DFT-r2SCAN gives an O atom (bonded to 2 Ga and 1 Zn; 3.00 Å from the defect) at an O vacancy (charge 0; the missing O was bonded to 1 In, 1 Ga and 2 Zn; nearest metals In at 1.7 Å, Zn at 1.9 Å, Zn at 2.2 Å, Ga at 2.6 Å and In at 3.6 Å) in amorphous 3:2:1 indium-gallium-zinc oxide (remark: not checked against measurements; a learned potential made the glass; includes a lasting rearrangement of the glass; with the core hole its sign may differ) an initial-state O 1s binding energy relative to the average for oxygen in the defect-free film of 0.22 eV and an initial-state chemical shift of the O 1s XPS binding energy from the same atom's defect-free value of 0.13 eV.
DFT-r2SCAN predicts that an O atom (bonded to 1 In and 3 Zn; 2.76 Å from the defect) at an O vacancy holding two H (charge 0; as two H on metals; the missing O was bonded to 2 In and 2 Zn; nearest metals Zn at 1.9 Å, In at 2.4 Å, Zn at 2.6 Å, In at 2.8 Å and Zn at 3.0 Å) in amorphous In-Zn-O with In:Zn = 1:2 (remark: not checked against measurements; a learned potential made the glass; with the core hole its sign may differ) has an initial-state O 1s binding energy relative to the average for oxygen in the defect-free film of 0.07 eV and an initial-state chemical shift of the O 1s XPS binding energy from the same atom's defect-free value of 0.01 eV.
DFT-r2SCAN gives an O atom (bonded to 2 Ga and 1 Zn; 2.81 Å from the defect) at interstitial H (charge -1; as H on metal; nearest metals Ga at 1.5 Å, Ga at 2.5 Å, Ga at 2.8 Å, Ga at 3.0 Å and Ga at 3.1 Å) in amorphous Ga-Zn-O with Ga:Zn = 2:1 (remark: not checked against measurements; a learned potential made the glass; usually not the lowest form at this charge; without the cell's charged background, about 0.2 eV higher per unit of positive charge; with the core hole its sign may differ) an initial-state O 1s binding energy relative to the average for oxygen in the defect-free film of -0.25 eV and an initial-state chemical shift of the O 1s XPS binding energy from the same atom's defect-free value of 0.02 eV.
DFT-r2SCAN predicts that an O atom (bonded to 3 In and 1 Zn; 3.95 Å from the defect) at interstitial H (charge -1; as H on metal; nearest metals In at 1.8 Å, In at 2.1 Å, In at 2.4 Å, Zn at 3.0 Å and Zn at 3.1 Å) in amorphous In-Zn-O with In:Zn = 2:1 (remark: not checked against measurements; a learned potential made the glass; usually not the lowest form at this charge; without the cell's charged background, about 0.2 eV higher per unit of positive charge; with the core hole its sign may differ) has an initial-state O 1s binding energy relative to the average for oxygen in the defect-free film of 0.60 eV and an initial-state chemical shift of the O 1s XPS binding energy from the same atom's defect-free value of -0.01 eV.
DFT-r2SCAN gives an O atom (bonded to 1 In, 2 Ga and 1 Zn; 3.51 Å from the defect) at interstitial H (charge +1; as a hydroxyl; nearest metals Ga at 2.2 Å, Zn at 2.4 Å, Ga at 2.7 Å, In at 2.8 Å and In at 2.9 Å) in amorphous In-Ga-Zn oxide (In:Ga:Zn = 1:4:1) (remark: not checked against measurements; a learned potential made the glass; without the cell's charged background, about 0.2 eV higher per unit of positive charge; with the core hole its sign may differ) an initial-state O 1s binding energy relative to the average for oxygen in the defect-free film of 0.10 eV and an initial-state chemical shift of the O 1s XPS binding energy from the same atom's defect-free value of 0.14 eV.
DFT-r2SCAN predicts that an O atom (of a hydroxyl; neighbours Zn at 2.02 Å (which has 4 O), In at 2.22 Å (6 O), In at 2.28 Å (6 O); H at 0.989 Å; 0.99 Å from the defect) at interstitial H (charge -1; as a hydroxyl; nearest metals Zn at 2.3 Å, Ga at 2.6 Å, In at 2.7 Å, In at 2.7 Å and In at 2.8 Å) in amorphous In-Ga-Zn oxide (In:Ga:Zn = 1:2:1) (remark: not checked against measurements; a learned potential made the glass; metals trap two of the electrons, and in HSE06 such forms are almost never as stable as charge +1; includes a lasting rearrangement of the glass; without the cell's charged background, about 0.2 eV higher per unit of positive charge; with the core hole its sign may differ) has an initial-state O 1s binding energy relative to the average for oxygen in the defect-free film of 0.79 eV and an initial-state chemical shift of the O 1s XPS binding energy from the same atom's defect-free value of 1.17 eV.
DFT-r2SCAN gives an O atom (bonded to 3 Ga; 3.28 Å from the defect) at interstitial H (charge -1; as a hydroxyl; nearest metals Ga at 2.4 Å, In at 2.5 Å, In at 2.6 Å, Ga at 3.1 Å and In at 3.2 Å) in amorphous In-Ga-O with In:Ga = 1:1 (remark: not checked against measurements; a learned potential made the glass; metals trap two of the electrons, and in HSE06 such forms are almost never as stable as charge +1; includes a lasting rearrangement of the glass; without the cell's charged background, about 0.2 eV higher per unit of positive charge; with the core hole its sign may differ) an initial-state O 1s binding energy relative to the average for oxygen in the defect-free film of 0.54 eV and an initial-state chemical shift of the O 1s XPS binding energy from the same atom's defect-free value of -0.37 eV.
DFT-r2SCAN predicts that an O atom (bonded to 2 In, 1 Ga and 1 Zn; 3.72 Å from the defect) at an O vacancy (charge +2; the missing O was bonded to 4 In; nearest metals In at 2.0 Å, In at 2.3 Å, In at 2.5 Å, In at 2.6 Å and In at 3.1 Å) in amorphous 4:1:1 indium-gallium-zinc oxide (remark: not checked against measurements; a learned potential made the glass; includes a lasting rearrangement of the glass; without the cell's charged background, about 0.2 eV higher per unit of positive charge; with the core hole its sign may differ) has an initial-state O 1s binding energy relative to the average for oxygen in the defect-free film of 0.36 eV and an initial-state chemical shift of the O 1s XPS binding energy from the same atom's defect-free value of 0.24 eV.
DFT-r2SCAN predicts that an O atom (bonded to 3 In; to 3 In and 1 Zn without the defect; 1.99 Å from the defect) at interstitial H (charge +1; as a hydroxyl; nearest metals Ga at 2.4 Å, In at 2.5 Å, Zn at 2.6 Å, Zn at 2.7 Å and In at 3.2 Å) in amorphous 2:1:3 indium-gallium-zinc oxide (remark: not checked against measurements; a learned potential made the glass; includes a lasting rearrangement of the glass; without the cell's charged background, about 0.2 eV higher per unit of positive charge; with the core hole its sign may differ) has an initial-state O 1s binding energy relative to the average for oxygen in the defect-free film of -0.50 eV and an initial-state chemical shift of the O 1s XPS binding energy from the same atom's defect-free value of -0.14 eV.
DFT-r2SCAN predicts that an O atom (neighbours Ga at 1.86 Å (which has 4 O), Zn at 2.01 Å (3 O), Zn at 2.05 Å (4 O), Zn at 2.15 Å (4 O); 2.57 Å from the defect) at an O vacancy with one H 3.9 Å away (charge -1; as H on metal; the missing O was bonded to 1 Ga and 3 Zn; the metals nearest to the vacant site are Zn at 1.5 Å, Zn at 1.6 Å, Zn at 1.8 Å, Zn at 2.0 Å and Zn at 3.3 Å) in amorphous Ga-Zn-O with Ga:Zn = 1:2 (remark: not checked against measurements; a learned potential made the glass; metals trap two of the electrons, and in HSE06 such forms are almost never as stable as charge +1; without the cell's charged background, about 0.2 eV higher per unit of positive charge; with the core hole its sign may differ) has an initial-state O 1s binding energy relative to the average for oxygen in the defect-free film of 0.38 eV and an initial-state chemical shift of the O 1s XPS binding energy from the same atom's defect-free value of 0.63 eV.
DFT-r2SCAN gives an O atom (bonded to 3 Ga; 2.99 Å from the defect) at an O vacancy (charge +2; the missing O was bonded to 4 Ga; nearest metals Ga at 2.0 Å, Ga at 2.1 Å, Ga at 2.5 Å, Ga at 2.7 Å and Ga at 3.1 Å) in amorphous form of Ga<sub>2</sub>O<sub>3</sub> (remark: not checked against measurements; a learned potential made the glass; without the cell's charged background, about 0.2 eV higher per unit of positive charge; with the core hole its sign may differ) an initial-state O 1s binding energy relative to the average for oxygen in the defect-free film of 0.04 eV and an initial-state chemical shift of the O 1s XPS binding energy from the same atom's defect-free value of 0.06 eV.
DFT-r2SCAN predicts that an O atom (bonded to 1 In and 2 Ga; to 1 In and 3 Ga without the defect; 3.11 Å from the defect) at an O vacancy (charge 0; the missing O was bonded to 1 In, 1 Ga and 1 Zn; nearest metals In at 1.8 Å, Ga at 2.0 Å, Zn at 2.2 Å, In at 3.3 Å and In at 3.5 Å) in amorphous 2:3:1 indium-gallium-zinc oxide (remark: not checked against measurements; a learned potential made the glass; includes a lasting rearrangement of the glass; with the core hole its sign may differ) has an initial-state O 1s binding energy relative to the average for oxygen in the defect-free film of 0.15 eV and an initial-state chemical shift of the O 1s XPS binding energy from the same atom's defect-free value of -0.33 eV.
DFT-r2SCAN predicts that an O atom (bonded to 1 In and 3 Zn; 3.16 Å from the defect) at interstitial H (charge -1; as H on metal; nearest metals Zn at 1.5 Å, Zn at 1.8 Å, Zn at 2.1 Å, Zn at 2.7 Å and Zn at 3.1 Å) in amorphous In-Zn oxide (In:Zn = 1:3) (remark: not checked against measurements; a learned potential made the glass; usually not the lowest form at this charge; without the cell's charged background, about 0.2 eV higher per unit of positive charge; with the core hole its sign may differ) has an initial-state O 1s binding energy relative to the average for oxygen in the defect-free film of 0.07 eV and an initial-state chemical shift of the O 1s XPS binding energy from the same atom's defect-free value of -0.12 eV.
DFT-r2SCAN predicts that an O atom (bonded to 2 In and 1 Ga; to 2 In and 2 Ga without the defect; 1.45 Å from the defect) at an O vacancy (charge +2; the missing O was bonded to 2 In and 1 Ga; nearest metals In at 2.0 Å, Ga at 2.1 Å, Ga at 2.5 Å, In at 2.7 Å and Ga at 3.3 Å) in amorphous InGaZnO4 (cooled at 3 K/ps) (remark: not checked against measurements; a learned potential made the glass; without the cell's charged background, about 0.2 eV higher per unit of positive charge; with the core hole its sign may differ) has an initial-state O 1s binding energy relative to the average for oxygen in the defect-free film of 0.03 eV and an initial-state chemical shift of the O 1s XPS binding energy from the same atom's defect-free value of 0.16 eV.
DFT-r2SCAN predicts that an O atom (bonded to 1 In, 1 Ga and 2 Zn; 3.81 Å from the defect) at interstitial H (charge +1; as a hydroxyl; nearest metals In at 2.5 Å, In at 2.6 Å, In at 2.7 Å, Ga at 2.7 Å and Zn at 3.0 Å) in amorphous In-Ga-Zn oxide (In:Ga:Zn = 5:1:6) (remark: not checked against measurements; a learned potential made the glass; without the cell's charged background, about 0.2 eV higher per unit of positive charge; with the core hole its sign may differ) has an initial-state O 1s binding energy relative to the average for oxygen in the defect-free film of 1.07 eV and an initial-state chemical shift of the O 1s XPS binding energy from the same atom's defect-free value of 0.09 eV.
DFT-r2SCAN predicts that an O atom (neighbours Ga at 1.83 Å (which has 4 O), Zn at 1.93 Å (4 O), Zn at 1.98 Å (4 O); 2.61 Å from the defect) at interstitial H (charge -1; as H on metal; nearest metals Ga at 1.6 Å, Ga at 2.0 Å, Ga at 2.9 Å, In at 3.0 Å and Zn at 3.3 Å) in amorphous 1:3:6 indium-gallium-zinc oxide (remark: not checked against measurements; a learned potential made the glass; usually not the lowest form at this charge; without the cell's charged background, about 0.2 eV higher per unit of positive charge; with the core hole its sign may differ) has an initial-state O 1s binding energy relative to the average for oxygen in the defect-free film of -0.46 eV and an initial-state chemical shift of the O 1s XPS binding energy from the same atom's defect-free value of -0.87 eV.
DFT-r2SCAN predicts that an O atom (bonded to 2 In and 1 Ga; 2.40 Å from the defect) at interstitial H (charge -1; as a hydroxyl; nearest metals In at 2.6 Å, In at 2.6 Å, Ga at 2.8 Å, Ga at 2.9 Å and In at 2.9 Å) in amorphous In-Ga oxide (In:Ga = 2:1) (remark: not checked against measurements; a learned potential made the glass; it may ionize in a larger cell; metals trap two of the electrons, and in HSE06 such forms are almost never as stable as charge +1; includes a lasting rearrangement of the glass; without the cell's charged background, about 0.2 eV higher per unit of positive charge; with the core hole its sign may differ) has an initial-state O 1s binding energy relative to the average for oxygen in the defect-free film of 0.05 eV and an initial-state chemical shift of the O 1s XPS binding energy from the same atom's defect-free value of 0.00 eV.
DFT-r2SCAN predicts that an O atom (bonded to 3 In and 1 Zn; 2.51 Å from the defect) at an O vacancy holding one H (charge -1; as H on metal; the missing O was bonded to 3 In and 1 Zn; nearest metals In at 2.0 Å, Zn at 2.2 Å, In at 2.3 Å, In at 2.3 Å and Ga at 3.0 Å) in amorphous In-Ga-Zn oxide (In:Ga:Zn = 3:1:1) (remark: not checked against measurements; a learned potential made the glass; it may ionize in a larger cell; metals trap two of the electrons, and in HSE06 such forms are almost never as stable as charge +1; includes a lasting rearrangement of the glass; without the cell's charged background, about 0.2 eV higher per unit of positive charge; with the core hole its sign may differ) has an initial-state O 1s binding energy relative to the average for oxygen in the defect-free film of 0.05 eV and an initial-state chemical shift of the O 1s XPS binding energy from the same atom's defect-free value of -0.10 eV.
DFT-r2SCAN gives an O atom (neighbours Ga at 1.92 Å (which has 5 O), In at 2.05 Å (6 O), In at 2.08 Å (6 O); H at 2.19 Å; 2.19 Å from the defect) at interstitial H (charge -1; as H on metal; nearest metals Ga at 1.5 Å, In at 2.3 Å, Ga at 2.3 Å, Ga at 3.5 Å and Ga at 3.5 Å) in amorphous In-Ga oxide (In:Ga = 1:5) (remark: not checked against measurements; a learned potential made the glass; usually not the lowest form at this charge; includes a lasting rearrangement of the glass; without the cell's charged background, about 0.2 eV higher per unit of positive charge; with the core hole its sign may differ) an initial-state O 1s binding energy relative to the average for oxygen in the defect-free film of -0.39 eV and an initial-state chemical shift of the O 1s XPS binding energy from the same atom's defect-free value of -0.66 eV.
DFT-r2SCAN predicts that an O atom (bonded to 1 Ga and 2 Zn; 2.78 Å from the defect) at interstitial H (charge -1; as H on metal; nearest metals Zn at 1.7 Å, Zn at 1.8 Å, Zn at 2.3 Å, Zn at 2.4 Å and Zn at 2.7 Å) in amorphous Ga-Zn oxide (Ga:Zn = 1:1) (remark: not checked against measurements; a learned potential made the glass; usually not the lowest form at this charge; includes a lasting rearrangement of the glass; without the cell's charged background, about 0.2 eV higher per unit of positive charge; with the core hole its sign may differ) has an initial-state O 1s binding energy relative to the average for oxygen in the defect-free film of -0.39 eV and an initial-state chemical shift of the O 1s XPS binding energy from the same atom's defect-free value of 0.03 eV.
DFT-r2SCAN predicts that an O atom (bonded to 2 In and 2 Ga; 3.20 Å from the defect) at an O vacancy holding two H (charge 0; as two H on metals; the missing O was bonded to 3 In and 1 Ga; nearest metals In at 2.1 Å, Ga at 2.2 Å, In at 2.3 Å, In at 2.4 Å and In at 3.3 Å) in amorphous In-Ga oxide (In:Ga = 3:1) (remark: not checked against measurements; a learned potential made the glass; with the core hole its sign may differ) has an initial-state O 1s binding energy relative to the average for oxygen in the defect-free film of -0.29 eV and an initial-state chemical shift of the O 1s XPS binding energy from the same atom's defect-free value of 0.10 eV.
DFT-r2SCAN gives an O atom (bonded to 2 Ga and 1 Zn; 3.47 Å from the defect) at an O vacancy holding two H (charge 0; as two H on metals; the missing O was bonded to 2 Ga and 1 Zn; nearest metals Ga at 1.7 Å, Ga at 1.9 Å, Zn at 2.0 Å, Ga at 3.0 Å and Ga at 3.2 Å) in amorphous Ga-Zn-O with Ga:Zn = 5:1 (remark: not checked against measurements; a learned potential made the glass; with the core hole its sign may differ) an initial-state O 1s binding energy relative to the average for oxygen in the defect-free film of -0.29 eV and an initial-state chemical shift of the O 1s XPS binding energy from the same atom's defect-free value of -0.20 eV.
DFT-r2SCAN gives an O atom (bonded to 2 Ga and 1 Zn; 2.86 Å from the defect) at an O vacancy with one H 3.2 Å away (charge -1; as H on metal; the missing O was bonded to 1 In, 1 Ga and 2 Zn; the metals nearest to the vacant site are Ga at 1.5 Å, In at 1.9 Å, Zn at 2.2 Å, In at 3.0 Å and In at 3.6 Å) in amorphous 2:1:2 indium-gallium-zinc oxide (remark: not checked against measurements; a learned potential made the glass; metals trap two of the electrons, and in HSE06 such forms are almost never as stable as charge +1; without the cell's charged background, about 0.2 eV higher per unit of positive charge; with the core hole its sign may differ) an initial-state O 1s binding energy relative to the average for oxygen in the defect-free film of 0.43 eV and an initial-state chemical shift of the O 1s XPS binding energy from the same atom's defect-free value of 0.01 eV.
DFT-r2SCAN predicts that an O atom (bonded to 2 In and 2 Zn; 3.66 Å from the defect) at an O vacancy holding two H (charge 0; as two H on metals; the missing O was bonded to 3 In; nearest metals In at 2.0 Å, In at 2.1 Å, In at 2.2 Å, In at 3.3 Å and Zn at 3.3 Å) in amorphous In-Zn-O with In:Zn = 5:1 (remark: not checked against measurements; a learned potential made the glass; with the core hole its sign may differ) has an initial-state O 1s binding energy relative to the average for oxygen in the defect-free film of -0.34 eV and an initial-state chemical shift of the O 1s XPS binding energy from the same atom's defect-free value of -0.30 eV.